Computed values

compound	space group	system	theory	electron affinity [eV]	experimental value
alpha-quartz SiO2	P3121	(0001) surface, 10.9 Å film	PBE	4.15	SiO2 (amorphous): electron affinity 0.9 eV (300 K, approximate)
CdI2	-	Tl_Cd defect in a sheet, 1 in 12	PBE	5.74	-
alpha-V2O5 (010) surface	#59	17.4 Å film	r2SCAN	5.66	V2O5 (Pmmn): electron affinity 6.46 eV
hafnon (HfSiO4)	-	(110) surface, 9.4 Å film	PBE	3.50	-